{"formula": "α-cristobalite SiO2(101) with 4.9 single silanols per nm²", "case": "V atom (in ClHO2V; bonded to 2 O and Cl, and to O of the surface) of the adsorbed product of the step O-VOCl2* + H2O → O-VOCl(OH)* + HCl (earlier: VOCl3 binds at O-H and loses Cl as HCl), coverage 0.61 per nm²", "xc": "r2SCAN+rVV10", "remark": "the product may have lower forms", "shortest bond length V-O [Å]": 1.57, "longest bond length V-O [Å]": 1.76, "bond length V-Cl [Å]": 2.16, "bond length V-O (to the surface) [Å]": 1.75, "height above the adsorbate-free surface's top heavy atom [Å]": 1.5}